Formula  Case  Functional  Remark  Result
α-cristobalite SiO2(101) with 4.9 single silanols per nm²  O atom (in C6H16O4V; bonded to C and V; accepting an H bond from O; one of 2 alike) of the adsorbed product of the step O-VO(OiPr)2* + H2O → O-V(OH)2(OiPr)2* (earlier: VO(OiPr)3 binds at O-H and loses OiPr as iPrOH), coverage 0.61 per nm²  r2SCAN ΔSCF on r2SCAN+rVV10 geometries  not checked against measurements; the product may have lower forms  core-level O 1s binding-energy shift (relative to O bonded to C and V in gaseous VO(OiPr)3) 0.55 eV; initial-state part of the O 1s shift (relative to O bonded to C and V in gaseous VO(OiPr)3) 1.40 eV; final-state (screening) part of the O 1s shift (relative to O bonded to C and V in gaseous VO(OiPr)3) -0.85 eV
amorphous oxide with a metal composition of In:Ga:Zn = 2:1:3  O atom (neighbours In at 2.13 Å (which has 5 O), In at 2.16 Å (5 O), In at 2.23 Å (6 O), In at 2.27 Å (6 O); 2.84 Å from the defect) at an O vacancy (charge 0; the missing O was bonded to 1 In, 1 Ga and 1 Zn; nearest metals Ga at 1.7 Å, Zn at 1.7 Å, In at 2.2 Å, In at 3.0 Å and Zn at 3.3 Å)  HSE06 ΔSCF on r2SCAN geometries  not checked against measurements; a learned potential made the glass  O 1s BE shift vs. mean O BE of the defect-free film 0.04 eV
amorphous oxide with a metal composition of In:Ga:Zn = 2:3:1  O atom (of those within 4 Å) whose 1s level changes most at an O vacancy (charge +2)  HSE06 ΔSCF on r2SCAN geometries  not checked against measurements; a learned potential made the glass; without the cell's charged background, about 0.2 eV higher per unit of positive charge; some sites include a lasting rearrangement of the glass  O 1s ⟨ΔE_b⟩ over 36 sites (zero at the mean O binding energy of the film without defects) 0.42 eV; ΔBE(O 1s) relative to the O mean in the defect-free film (min of 36 sites) -0.73 eV; maximum ΔE_B(O 1s) over 36 sites, referenced to the mean for O in the defect-free film 1.40 eV; O 1s core-level binding energy shift relative to the O average in the defect-free film, averaged over the 8 sites bonded to 2 In and 1 Ga 0.04 eV; avg. ΔBE(O 1s) (5 sites bonded to 2 In + 1 Ga + 1 Zn, vs. mean O BE of the defect-free film) 0.42 eV; O 1s core-level binding energy shift relative to the O average in the defect-free film, averaged over the 7 sites bonded to 1 In and 2 Ga 0.73 eV
HfO₂(001) (monoclinic, clean surface)  O atom (in C5HF6O2; bonded to C, and to 2 Hf of the surface) of reacted hexafluoroacetylacetone (enol) (split into C5HF6O2 (on Hf and O) and H (on O)), surface coverage 0.95 nm⁻²  r2SCAN ΔSCF on r2SCAN+rVV10 geometries  not checked against measurements; the surface is metastable, as it has a lower form; other products may be lower  O 1s CLBE shift referenced to the O bonded to C in the free Hhfac molecule -1.63 eV; initial-state part of the O 1s shift (relative to O bonded to C in gaseous Hhfac) -0.24 eV; final-state (screening) contribution to the O 1s core-level binding-energy shift relative to O bonded to C in gaseous Hhfac -1.39 eV
all-amorphous Al₂O₃-on-InGaZn₄O₇ stack  O atom (bonded to 1 H at 0.96 Å and 3 In at 2.20 to 2.40 Å; bonded to the added H; 2.5 Å into the amorphous InGaZn4O7 from the interface) at interstitial H (charge +1; 2.1 Å into the amorphous InGaZn4O7 from the interface) in a stack  r2SCAN ΔSCF on HSE06 geometries  atoms' shifts narrowly missed their lab check; one small model of the interface  core-level shift (CLS) of O 1s from its mean binding energy inside the pristine (defect-free) amorphous InGaZn₄O₇ 2.21 eV
bare hexagonal La2O3(0001)  O atom (bonded to H and C, and to La of the surface; donating an H bond to O) of intact adsorbed iPrOH, coverage 0.83 per nm²  HSE06 ΔSCF on r2SCAN+rVV10 geometries  its lab check passed, but had no case like this; the substrate's O line converged slowly; a little less sure, as it converged slowly  O 1s core-level shift with respect to the substrate line 3.62 eV
TiN(111) with a full NH adlayer extending the nitrogen sublattice  O atom (in CO2; bonded to C; accepting 2 H bonds from N) of reacted CO2 (turned into CHNO2 (with NH from the slab, on Ti)), surface coverage 1.08 nm⁻²  r2SCAN ΔSCF on r2SCAN+rVV10 geometries  not checked against measurements; an idealized termination; other products may be lower  O 1s binding energy shift relative to O bonded to C in gas-phase CO₂ (work function of the adsorbate-free surface added) -8.06 eV; O 1s BE shift, initial-state part (adsorbate-free surface WF added, reference: O bonded to C in gas-phase CO₂) -4.76 eV; O 1s BE shift due to final-state effects, referenced to O bound to C in CO₂ vapor (WF of the adsorbate-free surface added to the BE) -3.30 eV
HfO₂-on-SiO₂ dielectric stack on the (110) surface of silicon  O atom (bonded to 4 Hf at 2.03 to 2.77 Å; 2.6 Å from the defect's centre; 1.1 Å into the amorphous HfO2 from the SiO2/HfO2 interface nearest the channel's upper face) at an O vacancy (charge 0; 1.5 Å into the amorphous HfO2 from the SiO2/HfO2 interface nearest the channel's upper face) in a stack  PBEsol ΔSCF on HSE06 geometries  atoms' shifts narrowly missed their lab check; one small model of the interface; includes this model's interface dipole  E_B(O 1s) − mean E_B(O 1s, interior of defect-free a-SiO₂ on the upper channel face) -1.14 eV; initial-state component of the O 1s BE shift with respect to the mean line in the undefected amorphous SiO₂ on the channel's upper face 0.05 eV; O 1s shift, final-state (screening) part, relative to the mean line inside the defect-free amorphous SiO₂ on the upper face of the channel -1.19 eV